DFT results

## Zn2CdHgS3Se (Pm), -1.2% biaxial strain in the (001) plane
r²SCAN results
remark: without LO-TO splitting
ω_max(Γ): 320 cm^-1

## MgCu2GeTe4 (I-42m), at 6 GPa
PET-OMat-S (machine-learned potential) results
remark: without LO-TO splitting
ω_max(Γ): 296 cm^-1

## In4Ga3P3As4 (R3m), +3% uniaxial strain along [0001]
GGA-PBEsol results
remark: without LO-TO splitting
ω_max(Γ): 338 cm^-1

## AgCu5 (P4/mmm), +0.75% uniaxial strain along [110]
PET-OMAD-S (machine-learned potential) results
remark: without LO-TO splitting
ω_max(Γ): 245 cm^-1

## Cs2Sr2PBi (P4mm), +3% biaxial strain in the (100) plane, other dimensions held
GGA-PBEsol results
remark: without LO-TO splitting
ω_max(Γ): 180 cm^-1

## BaSrCu2Zn2 (P-3m1)
GGA-PBEsol results
remark: without LO-TO splitting
ω_max(Γ): 165 cm^-1

## Cd8S6SeTe (R3m)
r²SCAN results
remark: without LO-TO splitting
ω_max(Γ): 291 cm^-1

## Cd5SSe2Te2 (I4mm)
PET-OMAD-S (machine-learned potential) results
remark: without LO-TO splitting
ω_max(Γ): 240 cm^-1

## ZnTlF6 (P-1)
r2SCAN+D3(BJ) results
remark: without LO-TO splitting
ω_max(Γ): 497 cm^-1

## MgTi3N (Pm-3m)
GGA-PBEsol results
remark: without LO-TO splitting
ω_max(Γ): 621 cm^-1

## KNa2Sb (Fm-3m), +0.8% biaxial strain in the (001) plane
GGA-PBEsol results
remark: without LO-TO splitting
ω_max(Γ): 146 cm^-1

## PbLaAuSeTe2 (Cmcm)
GGA-PBEsol results
remark: without LO-TO splitting
ω_max(Γ): 155 cm^-1